the first transition state in the aqueous cleavage of the Ge-Ge bond of GeH2F-GeH3 (a cluster model of germanium) by water (3 further explicit waters, in pure water, associative path; at this point: Ge-O forms and 2 H transfers) was studied in ωB97M-V/SMD//B3LYP-D4, where its Ge-Ge Wiberg bond order (bond to the leaving group) equals 0.96, its intrinsic atomic orbital charge on the central Ge equals 0.73 e, its intrinsic atomic orbital charge on the leaving Ge equals 0.24 e and its Ge-O Wiberg bond order (forming bond) equals 0.40.
Within r²SCAN, a Ga atom (bonded to 4 O; 3.48 Å from the defect) at interstitial H (charge -1; as H on metal; nearest metals Ga at 1.6 Å, Ga at 2.4 Å, Ga at 2.9 Å, Ga at 3.0 Å and Zn at 3.1 Å) in amorphous Ga-Zn mixed oxide with a molar Ga-to-Zn ratio of 5:1 (remark: such values missed their lab check; a learned potential made the glass; usually not the lowest form at this charge) is found to have a quadrupole coupling C_Q of ⁷¹Ga of 14.5 MHz and a field-gradient asymmetry η of 0.25.
Substitutional Ag on the Al site at the maximum of the generalized stacking fault energy (GSFE) curve for 1/6[11-2] slip on the (111) plane in cubic aluminum (#225) was studied in PBEsol on r2SCAN geometries (remark: not checked against measurements), where its segregation energy (on the site nearest the fault plane, negative if bound) equals -0.003 eV.
Within rev-vdW-DF2, an adatom of W on free-standing monolayer WSi2N4 is found to have a most stable charge with Fermi level in mid gap of 0.00 e.
The 36 In atoms in amorphous In-Zn oxide (In:Zn = 1:1) (defect-free, quenched sample 4) was studied in r²SCAN (remark: not checked against measurements; a learned potential made the glass), where its mean initial-state In 1s binding-energy shift (of the 13 bonded to 5 O, relative to the mean of all) equals 0.17 eV and its mean initial-state In 1s binding-energy shift (of the 23 bonded to 6 O, relative to the mean of all) equals -0.10 eV.
A surface Ru atom (bonded to 9 Ru, and to C of the adsorbate; level with the adsorbate-free surface's top heavy atom; one of 3 alike) beside intact adsorbed CH3 on clean Ru(0001) surface (0.99 nm⁻² coverage) was studied in r2SCAN+rVV10, where its shortest bond length Ru-Ru equals 2.59 Å, its longest bond length Ru-Ru equals 2.73 Å and its bond length Ru-C (to the adsorbate) equals 2.28 Å.
gaseous Ir(C2H4)(CO)⁻ (singlet, anion of: carbonyl(ethylene)iridium) was studied in ωB97X-D3(BJ), where its Hirshfeld charge on the Ir atom equals -0.23 e, its Hirshfeld charge on the ethylene ligand equals -0.41 e and its Hirshfeld charge on the carbonyl ligand equals -0.36 e.
Within r²SCAN, wurtzite AlN with Mg on 4.17% of the cation sites and Sn on 4.17% of the cation sites (stress-free, one quasi-random Al44Mg2Sn2N48 cell) is found to have a static permittivity perpendicular to c (at fixed strain) of 7.96 and a static permittivity along c (at fixed strain) of 9.44.
The reaction Si-N + NH3 → Si-NH2 + H-N of one molecule with one Si-N bond in amorphous Si2N2O (at one 1.75 Å bond picked as typical, with the attacked Si bonded to 4 N, and the leaving N to 3 Si at angles of 90° and 151° to the bond, in the product) was studied in r2SCAN+rVV10 (remark: a learned potential made the glass), where its Bader charge of the attacked Si equals 3.13 e, its Bader charge of the leaving N equals -1.99 e, its Bader charge of the molecule's N equals -1.66 e and its Bader charge of the transferred H equals 0.45 e.
Within rev-vdW-DF2 on r2SCAN+rVV10 geometries, one Ar atom in hydrogenated amorphous silicon carbonitride (SiCN:H) with 39% H (modelled as Si36N22C28H54) (at one cell's bottleneck, centred 1.81 Å from the nearest atom of the undisturbed glass, closest contact Ar to H 2.62 Å) (remark: not checked against measurements; the glass is a bond-switching model) is found to have a barrier to permeation (highest point of the easiest path through the glass, relative to the free gas) of 0.24 eV and a barrier to diffusion (highest point of the easiest path through the glass, relative to the lowest site) of 0.48 eV.
an O vacancy with added N near the interface of amorphous SiO2 on amorphous InGaZnO4 (model 2) (1.7 Å into the amorphous SiO2 from interface 1) was studied in r²SCAN (remark: one site in one model; one charge is only metastable; the same calculation in HSE06 missed its lab check), where its transition level above valence band of amorphous InGaZnO4 (0/-1) equals 1.65 eV.
Within binary-encounter-Bethe (BEB) theory on Hartree-Fock orbitals with an ωB97M-V threshold, gaseous Cu(acac)(NH3) (name: (acetylacetonato)(ammine)copper) (remark: not checked against measurements; its ionization threshold is unsure; Hartree-Fock's electronic state may differ from DFT's) is found to have a peak total electron-impact ionization cross section of 20.2 Å² and an electron energy at the peak of the ionization cross section of 90 eV.
the gas-phase reaction AlMe2(NHMe) → AlMe2 + NHMe was studied in PBE0-D3(BJ), where its Al-N distance to the leaving ligand in the reactant equals 1.776 Å, its total Wiberg-Mayer bond order to the leaving ligand equals 0.95, its relaxed force constant of the bond that breaks equals 377 N/m, its Bader charge on the leaving ligand in the reactant equals -0.81 e and its electronic dissociation energy to unrelaxed fragments equals 423 kJ/mol.
Within DD-r2SCAN, an Y dopant on a La site in hexagonal lanthanum oxide (lowest-energy structure taken separately for each charge) (remark: not checked against measurements) is found to have a transition level above valence band (+1/0) of 0.89 eV, a pressure coefficient of the transition level's height above the valence band (+1/0) of -22 meV/GPa and a pressure coefficient of the transition level's depth below the conduction band (+1/0) of 25 meV/GPa.
BH2OC(CH3)(CHC(CH3)(O)) adsorbed on the Mo(110) surface was studied in optB88-vdW//rev-vdW-DF2 (remark: the same calculation in rev-vdW-DF2 missed its lab check), where its adsorption energy (negative if bound) equals -3.21 eV and its formation energy (against BH3(g), H2O(g), CH4(g) and H2(g)) equals 0.26 eV.
H_i near the a-Al2O3/a-In3GaZn2O8 interface (3.6 Å inside a-In3GaZn2O8 from interface 2, coordinated by 1 O (q = +1) or by 1 In and 1 Zn (q = -1)) was studied in HSE (remark: one site in one model; one charge is only metastable; the glass itself may hold the carrier; this method missed its lab check), where its transition level above valence band of amorphous In3GaZn2O8 (+1/-1) equals 2.95 eV, its transition level below conduction band of amorphous In3GaZn2O8 (+1/-1) equals -0.69 eV, its transition level above valence band of amorphous Al2O3 (+1/-1) equals 3.44 eV and its transition level below conduction band of amorphous Al2O3 (+1/-1) equals 2.00 eV.
An O atom (bonded to 4 In; 3.51 Å from the defect) at an O vacancy (charge +2; the missing O was bonded to 3 In; nearest metals In at 2.2 Å, In at 2.3 Å, In at 2.3 Å, In at 3.6 Å and In at 3.6 Å) in amorphous In-Ga mixed oxide with a molar In-to-Ga ratio of 3:1 was studied in r²SCAN (remark: not checked against measurements; a learned potential made the glass; without the cell's charged background, about 0.2 eV higher per unit of positive charge; with the core hole its sign may differ), where its initial-state O 1s binding-energy shift (relative to its element's mean in the defect-free film) equals 0.18 eV and its initial-state O 1s binding-energy shift (relative to the same atom without the defect) equals 0.03 eV.
the aqueous oxidation of the Si-Si bond of SiH3-SiH3 (a cluster model of silicon) by H2O2 with F⁻ (3 further explicit waters, etchant at 1 mol/L, its parts already together, an alternative to the lowest path found, multistep oxidation) was studied in ωB97M-V/C-PCM//B3LYP-D4 (remark: this method missed its lab check), where its Gibbs energy barrier at 25 °C (largest rise from the reactants or any minimum reached first) equals 97.2 kJ/mol.
the gas-phase reaction Zr(SiMe3)(OMe)3 → Zr(OMe)3 + SiMe3 was studied in ωB97M(2)//PBE0-D3(BJ) (remark: not checked against measurements), where its bond dissociation enthalpy at 298 K equals 243.2 kJ/mol.
The C-C pair (interstitial C) in Ir (Fm-3m) (108-site supercell, 4.71 Å apart, sharing no host neighbours, each C beside 6 Ir) was studied in r²SCAN, where its change in the relaxation volume on pairing equals 0.0 Å³, its largest displacement of a host atom equals 0.12 Å, its Bader charge of C equals -0.61 e and its shortest C-Ir distance equals 2.02 Å.
Within r2SCAN+rVV10, C2H2 on Si(100)-(2×1) with each dimer atom capped by a single H (coverage 0.85 × 10¹⁴ cm⁻², molecular state) (remark: at best metastable, as a reacted form is lower in r2SCAN+rVV10) is found to have a deformation energy of the surface of 0.00 eV, a deformation energy of the adsorbate of 0.00 eV, an interaction energy of the deformed adsorbate and surface of -0.13 eV, a nonlocal dispersion term of the adsorption energy of -0.10 eV, a zero-point energy change on adsorption of 0.02 eV and a highest harmonic wavenumber of the adsorbate of 3514 cm-1.
Within TASK, near-interface N_O in an a-HfO2/a-InGaZn4O7 stack (2.7 Å from interface 1 on the amorphous InGaZn4O7 side) (remark: one site in one model; a metastable level in HSE06; includes a wider rearrangement of the stack; the same calculation in HSE06 missed its lab check) is found to have a transition level above valence band of amorphous InGaZn4O7 (+2/+1) of 1.12 eV.
3L MoSe2/WSe2/WSe2 (bottom → top, AbA BaB AbA) (stacking written from the bottom layer up, anion sites capitalized, lattice mismatch fully accommodated by strain) was studied in rev-vdW-DF2 (remark: not checked against measurements), where its valence band maximum relative to the vacuum above equals -5.155 eV and its conduction band minimum relative to the vacuum above equals -4.099 eV.
Within r2SCAN+rVV10, a free-standing (100) slab of monoclinic (P21/c) ZrO2 with 5 cation layers (clean surface) (remark: not checked against measurements) is found to have a mean cation Bader charge in cation layer 1 (counted from the face with the higher vacuum level) of 2.58 e, a mean cation Bader charge in cation layer 2 (counted from the face with the higher vacuum level) of 2.66 e, a mean cation Bader charge in cation layer 3 (counted from the face with the higher vacuum level) of 2.67 e, a mean cation Bader charge in cation layer 4 (counted from the face with the higher vacuum level) of 2.64 e and a mean cation Bader charge in cation layer 5 (counted from the face with the higher vacuum level) of 2.59 e.
Within CCSD(T)//ωB97X-D3(BJ), the process e⁻ + HfF2(NH2) → HfF2 + NH2⁻ (dissociative attachment, gas phase) (remark: not checked against measurements; the spin-orbit correction may lower a closed shell slightly too much) is found to have a thermochemical threshold energy at 0 K of 3.52 eV.
Within GGA-PBEsol, orthorhombic CoW2B2 (#71) (r2SCAN-optimized geometry with lattice parameters a < b < c) is found to have a ballistic conductance per area (across the (001) plane) of 0.553 ×10¹⁵ S/m², a ballistic conductance per area (across the (100) plane) of 0.713 ×10¹⁵ S/m², a ballistic conductance per area (across the (010) plane) of 0.800 ×10¹⁵ S/m², a ballistic conductance per area (across the (110) plane) of 0.733 ×10¹⁵ S/m², a ballistic conductance per area (across the (101) plane) of 0.690 ×10¹⁵ S/m² and a ballistic conductance per area (across the (011) plane) of 0.740 ×10¹⁵ S/m².
a free-standing fluorite-type CeO2 (Fm-3m) nanosheet with (110) faces and 5 cation layers (clean surface) was studied in PBEsol on r2SCAN+rVV10 geometries (remark: not checked against measurements), where its surface energy (mean of both faces) equals 1.2 J/m2, its energy relative to the bulk cubic (fluorite, Fm-3m) phase equals 609.1 meV per cation and its magnitude of the difference between its faces' vacuum levels equals 0.00 eV.
Within r2SCAN ΔSCF on r2SCAN+rVV10 geometries, a surface Ru atom (bonded to 6 Al and 4 Ru, and to S of the adsorbate; 0.1 Å above the adsorbate-free surface's top heavy atom) beside reacted BuSH (split into C4H9S (on Ru) and H (on Ru)) on bare RuAl(110) (coverage 1.00 per nm²) (remark: its lab check passed, but had no case like this; other products may be lower) is found to have a core-level Ru 3d5/2 binding-energy shift (relative to the substrate's own line) of 0.33 eV, an initial-state part of the Ru 3d5/2 shift (relative to the substrate's own line) of 0.37 eV and a final-state (screening) part of the Ru 3d5/2 shift (relative to the substrate's own line) of -0.04 eV.
Within one-shot HSE06 on r2SCAN+rVV10 orbitals and geometries, a free-standing (001) film of 6 cation layers cut from tetragonal (P42/nmc) Hf0.5Zr0.5O2 (indexed on a 3.6 × 3.6 × 5.2 Å cell, Hf and Zr in alternate planes, with 1 HF taken up on each face per 26 Å² cell) (remark: not checked against measurements; the film left that phase as it relaxed, and what it became depends on the search) is found to have an excess energy per surface area (mean of both faces, relative to the crystal and free HF at 0 K) of -0.130 J/m², an energy relative to the bulk monoclinic (P21/c) phase and free HF at 0 K of 90.9 meV per cation and an energy change from the bare film (per HF taken up, negative if favorable) of -2.284 eV.
Within ωB97M-V//ωB97X-D3(BJ), gaseous WF3(OH)⁻ (anion of: trifluoro(hydroxo)tungsten) is found to have a ground-state spin multiplicity of 2.
Within rev-vdW-DF2, atomic N adlayer on Si-terminated tetragonal WSi2(112) (A = 1.24 nm²) (remark: not checked against measurements; the surface itself rearranges; may be far too high, as forms that rebuild the surface were set aside) is found to have a mean formation energy per adsorbate (12.1 per nm², against N2(g)) of -0.70 eV and a mean formation energy per adsorbate (12.9 per nm², against N2(g)) of -0.65 eV.
the dissociation of adsorbed Rh(C2H5)F5 into adsorbed Rh(C2H4)F5 and H on Rh(111) was studied in harmonic transition-state theory on rev-vdW-DF2 (remark: this method missed its lab check on barriers; further bonds break past the saddle), where its log10 of the forward rate constant in s⁻¹ (200 °C) equals 4.2, its log10 of the forward rate constant in s⁻¹ (300 °C) equals 5.7, its log10 of the forward rate constant in s⁻¹ (400 °C) equals 6.7 and its log10 of the backward rate constant in s⁻¹ (300 °C, per site at unit coverages) equals 2.9.